Calculated properties

Crystal, Symmetry, Functional, Result
CdIrAsO6, "P-31c, no. 163", DFT-r2SCAN, partial DOS of Cd 4d states at EF per eV and Cd atom 0.005; partial DOS of Ir 5d states at EF per eV and Ir atom 0.82; partial DOS of As 4s states at EF per eV and As atom 0.015; partial DOS of As 4p states at EF per eV and As atom 0.013; partial DOS of O 2p states at EF per eV and O atom 0.11
YCu9Ga2, I41/amd, DFT-r2SCAN, partial DOS of Y 4d states at EF per eV and Y atom 1.12; partial DOS of Cu 3d states at EF per eV and Cu atom 0.13; partial DOS of Ga 4s states at EF per eV and Ga atom 0.076; partial DOS of Ga 4p states at EF per eV and Ga atom 0.67
In2GeTe4, "I-42m, no. 121", r²SCAN+rVV10, partial DOS of In 5s states at EF per eV and In atom 0.003; partial DOS of In 5p states at EF per eV and In atom 0.005; partial DOS of Ge 4s states at EF per eV and Ge atom 0.033; partial DOS of Ge 4p states at EF per eV and Ge atom 0.003; partial DOS of Te 5s states at EF per eV and Te atom 0.001; partial DOS of Te 5p states at EF per eV and Te atom 0.039
FeTaSe4, "P2/m, no. 10", r²SCAN+rVV10, partial DOS of Fe 3d states at EF per eV and Fe atom 0.16; partial DOS of Ta 5d states at EF per eV and Ta atom 0.46; partial DOS of Se 4p states at EF per eV and Se atom 0.17
NiIr2F9, P321, r²SCAN+U, partial DOS of Ni 3d states at EF per eV and Ni atom 0.011; partial DOS of Ir 5d states at EF per eV and Ir atom 1.21; partial DOS of F 2p states at EF per eV and F atom 0.10
TiTa3Mo2, "P4/mmm, no. 123", DFT-r2SCAN, partial DOS of Ti 3d states at EF per eV and Ti atom 1.53; partial DOS of Ta 5d states at EF per eV and Ta atom 0.74; partial DOS of Mo 4d states at EF per eV and Mo atom 0.73
HfTa2Sb, "Cmcm, no. 63", DFT-r2SCAN, partial DOS of Hf 5d states at EF per eV and Hf atom 0.65; partial DOS of Ta 5d states at EF per eV and Ta atom 0.49; partial DOS of Sb 5s states at EF per eV and Sb atom 0.012; partial DOS of Sb 5p states at EF per eV and Sb atom 0.10
Zr2PtP, "P21/m, no. 11", DFT-r2SCAN, partial DOS of Zr 4d states at EF per eV and Zr atom 0.63; partial DOS of Pt 5d states at EF per eV and Pt atom 0.16; partial DOS of P 3p states at EF per eV and P atom 0.082
Y3Pd4In2, "C2/m, no. 12", DFT-r2SCAN, partial DOS of Y 4d states at EF per eV and Y atom 0.79; partial DOS of Pd 4d states at EF per eV and Pd atom 0.21; partial DOS of In 5s states at EF per eV and In atom 0.032; partial DOS of In 5p states at EF per eV and In atom 0.63
La3Rh2Ga2, "Pbcm, no. 57", DFT-r2SCAN, partial DOS of La 5d states at EF per eV and La atom 0.49; partial DOS of La 4f states at EF per eV and La atom 0.074; partial DOS of Rh 4d states at EF per eV and Rh atom 0.25; partial DOS of Ga 4s states at EF per eV and Ga atom 0.024; partial DOS of Ga 4p states at EF per eV and Ga atom 0.48
NaAuIn2, Cmcm, DFT-r2SCAN, partial DOS of Au 5d states at EF per eV and Au atom 0.064; partial DOS of In 5s states at EF per eV and In atom 0.068; partial DOS of In 5p states at EF per eV and In atom 0.45
TaRu2Pd, "P4/mmm, no. 123", DFT-r2SCAN, partial DOS of Ta 5d states at EF per eV and Ta atom 0.33; partial DOS of Ru 4d states at EF per eV and Ru atom 0.93; partial DOS of Pd 4d states at EF per eV and Pd atom 0.20
CaCoTa2N4, "Cmcm, no. 63", DFT-r2SCAN, partial DOS of Ca 3d states at EF per eV and Ca atom 0.015; partial DOS of Co 3d states at EF per eV and Co atom 0.18; partial DOS of Ta 5d states at EF per eV and Ta atom 0.066; partial DOS of N 2p states at EF per eV and N atom 0.024
Ta3CrAl2C2, "P3m1, no. 156", DFT-r2SCAN, partial DOS of Ta 5d states at EF per eV and Ta atom 0.51; partial DOS of Cr 3d states at EF per eV and Cr atom 0.67; partial DOS of Al 3p states at EF per eV and Al atom 0.12; partial DOS of C 2p states at EF per eV and C atom 0.063
BaCa2Zn2Si2, "R-3m, no. 166", DFT-r2SCAN, partial DOS of Ba 5d states at EF per eV and Ba atom 1.09; partial DOS of Ca 3d states at EF per eV and Ca atom 0.34; partial DOS of Zn 3d states at EF per eV and Zn atom 0.009; partial DOS of Si 3p states at EF per eV and Si atom 0.14
Nb3V2Ge3, P63/mcm, DFT-r2SCAN, partial DOS of Nb 4d states at EF per eV and Nb atom 0.95; partial DOS of V 3d states at EF per eV and V atom 0.71; partial DOS of Ge 4s states at EF per eV and Ge atom 0.010; partial DOS of Ge 4p states at EF per eV and Ge atom 0.071
MgCoNi14, "Amm2, no. 38", DFT-r2SCAN, partial DOS of Co 3d states at EF per eV and Co atom 1.13; partial DOS of Ni 3d states at EF per eV and Ni atom 1.07
MgCuAgAu, P4/nmm, DFT-r2SCAN, partial DOS of Cu 3d states at EF per eV and Cu atom 0.083; partial DOS of Ag 4d states at EF per eV and Ag atom 0.035; partial DOS of Au 5d states at EF per eV and Au atom 0.052
Ru6Ga5Al, Cmmm, DFT-r2SCAN, partial DOS of Ru 4d states at EF per eV and Ru atom 1.54; partial DOS of Ga 4s states at EF per eV and Ga atom 0.008; partial DOS of Ga 4p states at EF per eV and Ga atom 0.14; partial DOS of Al 3p states at EF per eV and Al atom 0.14
ordered SrMg0.5Zn1.5Sn2, "P-4m2, no. 115", DFT-r2SCAN, partial DOS of Sr 4d states at EF per eV and Sr atom 0.17; partial DOS of Zn 3d states at EF per eV and Zn atom 0.008; partial DOS of Sn 5s states at EF per eV and Sn atom 0.041; partial DOS of Sn 5p states at EF per eV and Sn atom 0.35
CoV2S4, C2/m, DFT-r2SCAN, partial DOS of Co 3d states at EF per eV and Co atom 0.084; partial DOS of V 3d states at EF per eV and V atom 0.12; partial DOS of S 3p states at EF per eV and S atom 0.018
Ba8RhAgAu2, P2/m, DFT-r2SCAN, partial DOS of Ba 5d states at EF per eV and Ba atom 0.61; partial DOS of Rh 4d states at EF per eV and Rh atom 0.11; partial DOS of Ag 4d states at EF per eV and Ag atom 0.012; partial DOS of Au 5d states at EF per eV and Au atom 0.019
BaCuSn2S4, "Cmcm, no. 63", DFT-r2SCAN, partial DOS of Ba 5d states at EF per eV and Ba atom 0.13; partial DOS of Cu 3d states at EF per eV and Cu atom 0.16; partial DOS of Sn 5s states at EF per eV and Sn atom 0.31; partial DOS of Sn 5p states at EF per eV and Sn atom 0.072; partial DOS of S 3p states at EF per eV and S atom 0.26
Sc3Pd2In3, "P-62m, no. 189", DFT-r2SCAN, partial DOS of Sc 3d states at EF per eV and Sc atom 0.82; partial DOS of Pd 4d states at EF per eV and Pd atom 0.10; partial DOS of In 5s states at EF per eV and In atom 0.036; partial DOS of In 5p states at EF per eV and In atom 0.38
Y3HfBi5, "P63/mcm, no. 193", r²SCAN+rVV10, partial DOS of Y 4d states at EF per eV and Y atom 0.33; partial DOS of Hf 5d states at EF per eV and Hf atom 0.46; partial DOS of Bi 6s states at EF per eV and Bi atom 0.010; partial DOS of Bi 6p states at EF per eV and Bi atom 0.35
Mn2FeZnC, "P4/mmm, no. 123", DFT-r2SCAN, partial DOS of Mn 3d states at EF per eV and Mn atom 0.35; partial DOS of Fe 3d states at EF per eV and Fe atom 0.59; partial DOS of Zn 3d states at EF per eV and Zn atom 0.008; partial DOS of C 2p states at EF per eV and C atom 0.13
NiRhBi2, "P-3m1, no. 164", DFT-r2SCAN, partial DOS of Ni 3d states at EF per eV and Ni atom 0.64; partial DOS of Rh 4d states at EF per eV and Rh atom 0.66; partial DOS of Bi 6s states at EF per eV and Bi atom 0.073; partial DOS of Bi 6p states at EF per eV and Bi atom 0.38
Pd2AgAl8, C2/m, DFT-r2SCAN, partial DOS of Pd 4d states at EF per eV and Pd atom 0.096; partial DOS of Ag 4d states at EF per eV and Ag atom 0.061; partial DOS of Al 3p states at EF per eV and Al atom 0.16
Sc3Br7Cl, "Cm, no. 8", r²SCAN+rVV10, partial DOS of Sc 3d states at EF per eV and Sc atom 1.30; partial DOS of Br 4p states at EF per eV and Br atom 0.038; partial DOS of Cl 3p states at EF per eV and Cl atom 0.062
CaYNi8C2, "P6/mmm, no. 191", DFT-r2SCAN, partial DOS of Ca 3d states at EF per eV and Ca atom 0.21; partial DOS of Y 4d states at EF per eV and Y atom 0.33; partial DOS of Ni 3d states at EF per eV and Ni atom 0.82; partial DOS of C 2p states at EF per eV and C atom 0.55
TaNb2Au, "P4mm, no. 99", DFT-r2SCAN, partial DOS of Ta 5d states at EF per eV and Ta atom 0.94; partial DOS of Nb 4d states at EF per eV and Nb atom 0.81; partial DOS of Au 5d states at EF per eV and Au atom 0.17
MnFe3Pd12, "P4/mmm, no. 123", DFT-r2SCAN, partial DOS of Mn 3d states at EF per eV and Mn atom 0.11; partial DOS of Fe 3d states at EF per eV and Fe atom 0.31; partial DOS of Pd 4d states at EF per eV and Pd atom 0.56